{"compound": "FrNbTe3", "space_group": "P63mc", "method": "r2SCAN+rVV10", "electric field gradient Vzz at Fr [×10²¹ V/m²]": 4.63, "francium electric field gradient (EFG) asymmetry parameter": 0.00, "electric field gradient Vzz at Nb [×10²¹ V/m²]": -4.58, "niobium electric field gradient (EFG) asymmetry parameter": 0.00, "Nb quadrupolar coupling magnitude [MHz]": 35.4, "highest pure quadrupole resonance frequency of niobium [MHz]": 5.90}
{"compound": "Cs2SrBr2Cl2", "space_group": "I4/mmm", "method": "r2SCAN+rVV10", "avg. Bader charge (Cs) [e]": 0.87, "avg. Bader charge (Sr) [e]": 1.59, "avg. Bader charge (Br) [e]": -0.83, "avg. Bader charge (Cl) [e]": -0.83}
{"compound": "tetragonal AuMg3Y4", "space_group": "#123", "method": "DFT (r2SCAN)", "L*": 77, "CIE a*": 1, "CIELAB yellow-blue coordinate b*": 3, "chroma C*": 3}
{"compound": "trigonal Fe2Ge", "space_group": "#164", "method": "DFT (r2SCAN)", "remark": "metallic, and in good metals electrons carry most of the heat", "B/G ratio": 4.82, "P-wave velocity VP [km/s]": 4.68, "transverse wave speed cT [km/s]": 1.89, "mean acoustic wave velocity [km/s]": 2.14, "ΘD [K]": 275, "minimum lattice thermal conductivity [W/m·K]": 0.88}